[hybrid DFT (HSE06)] monoclinic Ca2GaSe4 (space group P21/c, no. 14), in the unit cell of Ba2GaSe4: calculated band gap = 2.4 eV
[optB86b-vdW] Nb3W6Ta2Mo (space group Immm), at 4.5 GPa: density of states within about 0.4 eV of the Fermi level = 0.565 states/eV per atom
[PET-OMAD-S (machine-learned potential)] rhombohedral V3Mo4 (space group R-3, no. 148) (remark: without LO-TO splitting): highest zone-center phonon = 293 cm-1
[DD-PBE0] monoclinic C8H32B6CrO2 (space group P21/c, no. 14), at a pressure of 3 GPa (remark: not the ground state; doubtful: the run may have ended in a false, metastable or unconverged electronic or spin state): calculated band gap = 4.9 eV
[hybrid DFT (HSE06)] BaYMn4P4 (space group P4/mmm), at 6 GPa (remark: doubtful): volume = 18 Å³/atom
[DFT (r2SCAN)] rhombohedral LiAlSnPbO6 (space group R3, no. 146): volume = 11 Å³/atom
[r2SCAN+D3(BJ)] rhombohedral TiSe2 (titanium diselenide) (space group R-3m, no. 166), at a pressure of 4 GPa: change in volume = -9.086 %
[hybrid DFT (HSE06)] rhombohedral Al4Ti3O12 (space group R-3, no. 148): volume = 9 Å³/atom
[r2SCAN+D4] triclinic C16H11ISe (space group P1, no. 1): electron effective mass = 2.50 m_e
[SevenNet-l3i5 (machine-learned potential)] rhombohedral CoNi3GeSi3 (space group R3, no. 146), +1.5% biaxial strain parallel to (0001): volume = 12 Å³/atom
[PET-OMat-S (machine-learned potential)] orthorhombic Fe5Co2Ni (space group Cmm2, no. 35), uniaxially strained by -2% along [100]: energy relative to the unstrained cell = 1.060 meV/atom, uniaxial stress, positive in tension = -1.545 GPa
[hybrid DFT (HSE06)] rhombohedral CdHfO3 (cadmium hafnate) (space group R-3, no. 148), in the unit cell of CaHfO3 (remark: doubtful): hole mass (harmonic mean over directions) = 1.816 m_e